Computed values

## HfNbO4 (P-4m2, #115), (001) in-plane biaxial strain of +1%
PET-MAD-S 1.6 (machine-learned potential) results
energy relative to the unstrained structure: 3.897 meV/atom
average in-plane stress (tensile positive): 5.739 GPa

## Zn3SSeTe (P3m1, #156), (0001) in-plane biaxial strain of -1.5%
Stillinger-Weber (force field) results
energy relative to the unstrained structure: 6.570 meV/atom
average in-plane stress (tensile positive): -3.006 GPa

## alpha-manganese sulphate, ε_[010] = +0.8%, uniaxial
SevenNet-0 (machine-learned potential) results
energy relative to the unstrained structure: 0.142 meV/atom
stress along the uniaxial loading direction (positive for tension): 0.434 GPa

## InGa3Se2S2 (P3m1, #156), (0001) in-plane biaxial strain of -0.75%
optB88-vdW results
energy relative to the unstrained structure: 0.932 meV/atom
average in-plane stress (tensile positive): -0.820 GPa